DFT (r2SCAN) run on GaP (space group No. 136), Se substitutional on P, 1 in 16 finished: lattice parameter along the a axis = 6.690 Å, c-axis length = 3.865 Å, average of the 4 shortest interatomic distances from the doping site = 2.540 Å, per-atom volume change ΔV/V_0 = 1.352 %